DFT results

crystal  symmetry  functional  remark  mixing energy relative to PtCu3 and PtAg3 in the Pm-3m structure [meV/atom]
tetragonal AgCu5Pt2  I4/mmm  DFT-LDA  doubtful: it includes the strain energy of another functional's geometry  45.55